Simulation summary

| crystal | space group | case | method | near-Fermi-level density of states (DOS, window half-width ≈ 0.4 eV) [states/eV per atom] |
|---|---|---|---|---|
| Pt5GaBi | P4/mmm | Ag substituting for Bi, 1 in 4 | N12 | 0.550 |
| RhGaSb | F-43m | Bi_{Sb}, site fraction 1/8 | r2SCAN-L | 0.404 |